Computed values

| compound | space group | system | method | harm. freq. [1/cm] |
|---|---|---|---|---|
| β-Si3N4 | P63/m | C on Si's site next to Ti on Si's site, charge +1, C1 symmetry, local vibrational mode: the 2nd highest of 2 | HSE06 at r2SCAN's lattice | 1301 |